[HSE06 on r2SCAN geometries] Mo_Mg-doped MgZnO₂ (Pmc21) at 12.5% site fraction, 2.6×10²¹ Mo/cm³, ordered alloy, periodic array of neutral dopants, at the undoped r2SCAN lattice, site symmetry 1, no spin-orbit coupling (remark: not checked against measurements; the host is distorted throughout the cell; another form is close in energy, and other methods may prefer it): change in VBM energy due to doping, with the host atom cores as reference = -0.067 eV, fraction of spectral weight preserved at the valence band edge = 68 %, molybdenum character of the valence band edge = 0.5 %, valence band edge spin splitting (minority minus majority) = 0.031 eV
[r²SCAN] InGaZnO4 (R3m) with Nb on 6.25% of the In sites (7.7×10²⁰ cm⁻³), crystal with Ga and Zn in separate layers, periodic array of neutral dopants, at the undoped r2SCAN lattice, site symmetry 3m, no spin-orbit coupling (remark: not checked against measurements; another form is close in energy, and other methods may prefer it; its carriers are neither clearly free nor bound): change in VBM energy due to doping, with the host atom cores as reference = 0.009 eV, fraction of spectral weight preserved at the valence band edge = 99 %, niobium character of the valence band edge = 0.0 %, valence band edge spin splitting (minority minus majority) = 0.000 eV, energy shift of the bottom of the conduction band on doping, with the cores of the host atoms lined up = 0.025 eV, conduction-band-edge spectral weight after doping = 96 %
[LAK on r2SCAN+rVV10 geometries] 2H-MoTe₂:Se (P63/mmc, [Se] = 2.6×10²⁰ cm⁻³, 1% of Te sites), bulk layered crystal, periodic array of neutral dopants, at the undoped r2SCAN+rVV10 lattice, no spin-orbit coupling (remark: not checked against measurements): change in VBM energy due to doping, with the host atom cores as reference = 0.003 eV, fraction of spectral weight preserved at the valence band edge = 100 %, selenium character of the valence band edge = 0.3 %, energy shift of the bottom of the conduction band on doping, with the cores of the host atoms lined up = 0.004 eV, conduction-band-edge spectral weight after doping = 100 %, Se contribution to the conduction band minimum = 0.2 %
[r²SCAN] Zn₂SnO₄ (P₄₁₂₂) with Ge at 1.5×10²¹ cm⁻³ on 6.25% of Zn sites, periodic array of neutral dopants, site beside 4 O, at the undoped r2SCAN lattice, site symmetry 2, no spin-orbit coupling (remark: not checked against measurements; another form is close in energy, and other methods may prefer it): change in VBM energy due to doping, with the host atom cores as reference = -0.026 eV, fraction of spectral weight preserved at the valence band edge = 97 %, germanium character of the valence band edge = 0.1 %
[r²SCAN] Si3Ge (P-4m2) with Tl on 6.25% of the Ge sites (7.5×10²⁰ cm⁻³), ordered alloy, periodic array of neutral dopants, at the undoped r2SCAN lattice, no spin-orbit coupling (remark: not checked against measurements): change in VBM energy due to doping, with the host atom cores as reference = 0.187 eV, fraction of spectral weight preserved at the valence band edge = 87 %, thallium character of the valence band edge = 6.7 %, energy shift of the bottom of the conduction band on doping, with the cores of the host atoms lined up = 0.038 eV, conduction-band-edge spectral weight after doping = 97 %, Tl contribution to the conduction band minimum = 3.4 %
[TASK on r2SCAN geometries] Zn2SnO4 (P4122) with Hf on 6.25% of the Sn sites (7.7×10²⁰ cm⁻³), periodic array of neutral dopants, at the undoped r2SCAN lattice, no spin-orbit coupling (remark: not checked against measurements): change in VBM energy due to doping, with the host atom cores as reference = -0.005 eV, fraction of spectral weight preserved at the valence band edge = 100 %, hafnium character of the valence band edge = 0.1 %, energy shift of the bottom of the conduction band on doping, with the cores of the host atoms lined up = 0.078 eV, conduction-band-edge spectral weight after doping = 98 %, Hf contribution to the conduction band minimum = 0.4 %
[LAK on r2SCAN geometries] I-doped ZnTe (F-43m, 6.25% of Te sites substituted, 1.1×10²¹ cm⁻³), periodic array of neutral dopants, at the undoped r2SCAN+rVV10 lattice, no spin-orbit coupling (remark: not checked against measurements): change in VBM energy due to doping, with the host atom cores as reference = -0.110 eV, fraction of spectral weight preserved at the valence band edge = 96 %, iodine character of the valence band edge = 2.0 %, energy shift of the bottom of the conduction band on doping, with the cores of the host atoms lined up = -0.115 eV, conduction-band-edge spectral weight after doping = 99 %, I contribution to the conduction band minimum = 2.8 %
[LAK on r2SCAN+rVV10 geometries] γ-InSe (R3m) with Zn on 3.12% of the In sites (5.3×10²⁰ cm⁻³), bulk layered crystal, periodic array of neutral dopants, site beside 3 Se and 1 In (in its layer's lower half, along z), at the undoped r2SCAN+rVV10 lattice, site symmetry 3m, no spin-orbit coupling (remark: not checked against measurements; another form is close in energy, and other methods may prefer it): change in VBM energy due to doping, with the host atom cores as reference = 0.102 eV, fraction of spectral weight preserved at the valence band edge = 93 %, zinc character of the valence band edge = 2.2 %, energy shift of the bottom of the conduction band on doping, with the cores of the host atoms lined up = 0.051 eV, conduction-band-edge spectral weight after doping = 99 %, Zn contribution to the conduction band minimum = 0.7 %